Calculated properties

ReVTa in Imma, -1% uniaxial strain parallel to [001] by PBEsol → volume per atom 15 Å³/atom
Si5Ge3 in P-43m by SevenNet-0 (machine-learned potential) → volume per atom 22 Å³/atom